compound & space group & functional & remark & result & observed \\
\hline
TiOF & Pmmn & r2SCAN, from the optical spectrum & - & plasma energy of the free electrons 3.77 eV & - \\
Li$_2$MgIn$_3$ & Pmma, #51 & r2SCAN meta-GGA & - & theoretical band gap 0.00 eV & - \\
SiP2O7 & P21/c & r2SCAN meta-GGA & - & electronic permittivity 2.91; lowest optical vibration 159 cm⁻¹; highest vibration at Γ, with the longitudinal shift 1309 cm⁻¹; polar coupling factor 1/ε∞ − 1/ε0 0.220 & - \\
HgF2 & Fm-3m & DD-r2SCANH with spin-orbit coupling & - & excess of the least direct gap over the band gap by DD-r2SCANH 0.00 eV & - \\
RhSi$_3$SbAs$_2$ & Cm, #8 & r2SCAN+rVV10 & - & static permittivity 21.3 & - \\
MgAl$_2$As$_2$Se$_2$S$_2$ & P-3m1, #164 & optB86b-vdW & - & net moment 0.00 μB per atom & - \\
K3NbO(HF2)F5 & C2/c & HSE06 hybrid DFT & - & theoretical band gap 6.31 eV & - \\
ThAg$_2$ & P6/mmm, #191 & DFT (PBEsol) & - & product of λ and the phonons' mean square energy 28 meV²; logarithmic mean energy of the phonons that couple 8.2 meV & - \\
MgPt$_5$As & P4/mmm, #123 & time-dependent LDA & - & main peak of electron energy loss by TDDFT 26.9 eV & - \\
CaHg$_2$ & P6/mmm, #191 & r2SCAN meta-GGA & - & energy of formation -0.53 eV per atom & CaHg2 (phase not stated): formation enthalpy -169 kJ/mol (298 K, Knudsen effusion mass spectrometry) \\
ZrVP & I4/mmm, #139 & r2SCAN, from the optical spectrum & - & plasma energy of the free electrons 3.29 eV & - \\
anhydrous beryllium sulfate (BeSO$_4$) & P-43n, #218 & r2SCAN+rVV10 & without LO-TO splitting & top optical phonon 1264 cm⁻¹ & - \\
Cu2As3P & R-3 & r2SCAN meta-GGA & - & density 6.31 g/cm³; energy above competing phases 172 meV/atom; cohesive energy 3.19 eV/atom; states at Fermi level 0.41 per eV per atom & - \\
Ag$_{44}$O$_{15}$ & P2/m, #10 & r2SCAN meta-GGA & - & net moment 0.00 μB per atom & - \\
LuSBr & Pmmn & r2SCAN with independent particles and HSE06's gap, at 589 nm & - & birefringence at 589 nm, if that lies below the direct gap 0.143; refractive index at 589 nm, if that lies below the direct gap 2.15 & - \\
CsBi(SO$_4$)$_2$ & R-3, #148 & HSE06 hybrid DFT & - & theoretical least direct gap 6.00 eV & - \\
LaSbS3 & Pnma & r2SCAN meta-GGA & - & theoretical band gap 1.45 eV & - \\
Na$_2$CuAs & Cmcm, #63 & r2SCAN meta-GGA & - & electronic permittivity 9.31; lowest optical vibration at Γ 97 cm⁻¹; highest vibration at Γ, with the longitudinal shift 306 cm⁻¹ & - \\
KW4O8 & I4/m & r2SCAN meta-GGA & - & spin polarisation of the current, negative for the minority spin 0.0 %; lowest plasma frequency of any direction 0.45 eV; highest plasma frequency of any direction 2.87 eV; resistivity times mean free path 47.0 10⁻¹⁶ Ω m²; resistivity times mean free path, along the best axis 17.3 10⁻¹⁶ Ω m²; resistivity times mean free path, along the worst axis 338.4 10⁻¹⁶ Ω m² & - \\
NaLiSO4 & I-4 & HSE06 hybrid DFT & - & theoretical least direct gap 7.87 eV; density 2.41 g/cm³ & NaLiSO4 (hexagonal, P31c): density 2.54 g/cm³ \\
TiReB & P-62m, #189 & r2SCAN meta-GGA & - & theoretical band gap 0.00 eV & - \\
ZrAuAl & F-43m, #216 & PBEsol, fully quasi-harmonic & - & mean linear thermal expansion at 300 K in the full quasi-harmonic approximation by PBEsol 7.8 10⁻⁶/K & - \\
RbCuSe & P4/nmm, #129 & r2SCAN meta-GGA & - & energy of formation -0.69 eV per atom & - \\
Lu$_3$CSb & Pm-3m, #221 & r2SCAN, for the best-conducting or the mean polarisation & above a zero of ε1 at 2.16 eV that is too damped to count & energy of the lowest plasmon for the best-conducting or the mean polarisation 16.32 eV & - \\